Computed values

Formula & Symmetry & Functional & Remark & Result \\
\hline
Y$_{3}$NTe$_{3}$ & P2$_{1}$/c & r²SCAN with spin–orbit coupling & - & σ/τ (undoped, 600 K) 1.8e-05 ×10¹⁸ per Ω m s \\
TlHoSe$_{2}$ & R$\bar{3}$m & HSE06 & - & σ/τ (undoped, 900 K) 0.00030 ×10¹⁸ per Ω m s \\
BiSb$_{3}$Te$_{6}$ & R3m & HSE06 with spin–orbit coupling & - & σ$_{cc}$/τ at zero doping and T = 300 K 0.073 ×10¹⁸ per Ω m s; σ$_{cc}$/τ at zero doping and T = 600 K 0.62 ×10¹⁸ per Ω m s; σ$_{cc}$/τ at zero doping and T = 900 K 1.5 ×10¹⁸ per Ω m s \\
Sr$_{2}$Ca$_{2}$Bi$_{2}$S & I4/mmm & HSE06 with spin–orbit coupling & - & σ/τ (undoped, 600 K) 0.0016 ×10¹⁸ per Ω m s; σ/τ (undoped, 900 K) 0.037 ×10¹⁸ per Ω m s \\
SrLaAgTe2S & Cmcm & HSE06 with spin–orbit coupling & - & σ/τ (undoped, 600 K) 6.6e-06 ×10¹⁸ per Ω m s \\
YCuS$_{2}$ & P2$_{1}$2$_{1}$2$_{1}$ & r²SCAN with spin–orbit coupling & The undoped crystal's own electrons and holes change the coefficient by 10 μV/K or more up to 10¹⁸ per cm³ at 900 K, and the second set's often at heavier doping and lower temperature too. Those values hang on the gap, and on giving electrons and holes the same relaxation time. r2SCAN usually makes a gap too narrow. HSE06 gives these bands a gap of 2.10 eV & σ/τ (undoped, 600 K) 1.4e-05 ×10¹⁸ per Ω m s \\
MgAl$_{2}$Se$_{4}$ & R$\bar{3}$m & HSE06 with spin–orbit coupling & - & a-axis electrical conductivity per relaxation time σ/τ of the undoped material at 900 K 3.7e-05 ×10¹⁸ per Ω m s; σ$_{cc}$/τ at zero doping and T = 900 K 1.3e-05 ×10¹⁸ per Ω m s \\
MgPd2PtO6 & Cmmm & HSE06 with spin–orbit coupling & - & σ/τ (undoped, 300 K) 0.0038 ×10¹⁸ per Ω m s; σ/τ (undoped, 600 K) 0.31 ×10¹⁸ per Ω m s; σ/τ (undoped, 900 K) 2.0 ×10¹⁸ per Ω m s \\
Zn$_{2}$Ga$_{2}$O$_{5}$ & R3m & r²SCAN with spin–orbit coupling & - & σ/τ (undoped, 900 K) 0.00029 ×10¹⁸ per Ω m s \\
In$_{2}$Se$_{5}$ & Cc & HSE06 with spin–orbit coupling & - & intrinsic electrical conductivity in the most conductive direction divided by the relaxation time at 900 K 8.3e-05 ×10¹⁸ per Ω m s; undoped conductivity-to-relaxation-time ratio in the second most conductive principal direction at 900 K 5e-05 ×10¹⁸ per Ω m s; smallest eigenvalue of the σ/τ tensor at zero doping and 900 K 4e-05 ×10¹⁸ per Ω m s \\
Bi$_{3}$InTe$_{6}$ & R3m & r²SCAN with spin–orbit coupling & The undoped crystal's own electrons and holes change the coefficient by 10 μV/K or more up to 10¹⁹ per cm³ at 300 K, up to 10²⁰ at 600 K and up to 10²⁰ at 900 K, and the second set's often at heavier doping and lower temperature too. Those values, of which some even have their sign reversed, hang on the gap, and on giving electrons and holes the same relaxation time. r2SCAN usually makes a gap too narrow. HSE06 gives these bands a gap of 0.03 eV & σ$_{cc}$/τ at zero doping and T = 900 K 1.3 ×10¹⁸ per Ω m s \\
Mg3BN3 & P63/mmc & r²SCAN with spin–orbit coupling & - & σ/τ (undoped, 900 K) 0.00014 ×10¹⁸ per Ω m s \\
TiRuIrIn & F$\bar{4}$3m & HSE06 with spin–orbit coupling & - & σ/τ (undoped, 300 K) 0.052 ×10¹⁸ per Ω m s; σ/τ (undoped, 600 K) 1.5 ×10¹⁸ per Ω m s; σ/τ (undoped, 900 K) 5.6 ×10¹⁸ per Ω m s \\
Ag$_{2}$HgSnSe$_{2}$S$_{2}$ & Fmm2 & HSE06 with spin–orbit coupling & - & σ/τ (undoped, 300 K) 1.1e-05 ×10¹⁸ per Ω m s; σ/τ (undoped, 600 K) 0.011 ×10¹⁸ per Ω m s; σ/τ (undoped, 900 K) 0.15 ×10¹⁸ per Ω m s \\
hexagonal zinc indium sulfide & P$\bar{3}$m1 & HSE06 with spin–orbit coupling & - & σ$_{cc}$/τ at zero doping and T = 600 K 0.00013 ×10¹⁸ per Ω m s; σ$_{cc}$/τ at zero doping and T = 900 K 0.0032 ×10¹⁸ per Ω m s \\
ordered WSe$_{1.5}$S$_{0.5}$ & P$\bar{6}$m2 & HSE06 with spin–orbit coupling & - & σ/τ (undoped, 900 K) 0.071 ×10¹⁸ per Ω m s \\
CdIn$_{4}$P$_{4}$Se & R3m & HSE06 with spin–orbit coupling & - & σ/τ (undoped, 600 K) 2.1e-05 ×10¹⁸ per Ω m s \\
SrMg$_{5}$Sb$_{4}$ & P$\bar{3}$m1 & r²SCAN with spin–orbit coupling & The undoped crystal's own electrons and holes change the coefficient by 10 μV/K or more up to 10¹⁸ per cm³ at 600 K and up to 10¹⁹ at 900 K, and the second set's often at heavier doping and lower temperature too. Those values hang on the gap, and on giving electrons and holes the same relaxation time. r2SCAN usually makes a gap too narrow. HSE06 gives these bands a gap of 0.71 eV & σ/τ (undoped, 300 K) 6.6e-06 ×10¹⁸ per Ω m s \\
AuInS2 & P63/mmc & HSE06 with spin–orbit coupling & - & a-axis electrical conductivity per relaxation time σ/τ of the undoped material at 900 K 0.00013 ×10¹⁸ per Ω m s; σ$_{cc}$/τ at zero doping and T = 900 K 0.00023 ×10¹⁸ per Ω m s \\
PbSnTe$_{2}$ & R3m & HSE06 with spin–orbit coupling & - & a-axis electrical conductivity per relaxation time σ/τ of the undoped material at 900 K 4.6 ×10¹⁸ per Ω m s; σ$_{cc}$/τ at zero doping and T = 600 K 1.8 ×10¹⁸ per Ω m s \\
C$_{11}$H$_{9}$CuIN$_{3}$O & P$\bar{1}$ & r²SCAN with spin–orbit coupling & The undoped crystal's own electrons and holes change the coefficient by 10 μV/K or more up to 10¹⁹ per cm³ at 900 K, and the second set's often at heavier doping and lower temperature too. Those values, of which some even have their sign reversed, hang on the gap, and on giving electrons and holes the same relaxation time. r2SCAN usually makes a gap too narrow. HSE06 gives these bands a gap of 2.62 eV; The holes are so heavy that they may hop rather than move in bands, which the calculation assumes & intrinsic electrical conductivity in the most conductive direction divided by the relaxation time at 600 K 3.6e-05 ×10¹⁸ per Ω m s; undoped conductivity-to-relaxation-time ratio in the second most conductive principal direction at 600 K 1.3e-05 ×10¹⁸ per Ω m s; smallest eigenvalue of the σ/τ tensor at zero doping and 600 K 3.4e-06 ×10¹⁸ per Ω m s \\
ordered Sr$_{3}$Sb$_{0.5}$P$_{1.5}$ & P2$_{1}$/m & HSE06 with spin–orbit coupling & - & intrinsic electrical conductivity in the most conductive direction divided by the relaxation time at 600 K 5.1e-05 ×10¹⁸ per Ω m s; undoped conductivity-to-relaxation-time ratio in the second most conductive principal direction at 600 K 2.1e-05 ×10¹⁸ per Ω m s; smallest eigenvalue of the σ/τ tensor at zero doping and 600 K 1.3e-05 ×10¹⁸ per Ω m s \\
zinc germanium arsenide & P$\bar{4}$m2 & HSE06 with spin–orbit coupling & - & σ/τ (undoped, 300 K) 0.14 ×10¹⁸ per Ω m s; σ/τ (undoped, 600 K) 1.2 ×10¹⁸ per Ω m s; σ/τ (undoped, 900 K) 3.2 ×10¹⁸ per Ω m s \\
BaLa$_{2}$TiN$_{4}$ & Cmcm & HSE06 with spin–orbit coupling & - & a-axis electrical conductivity per relaxation time σ/τ of the undoped material at 900 K 0.00011 ×10¹⁸ per Ω m s; σ$_{b}$/τ (undoped, 900 K) 7.3e-05 ×10¹⁸ per Ω m s; σ$_{cc}$/τ at zero doping and T = 900 K 7.6e-05 ×10¹⁸ per Ω m s \\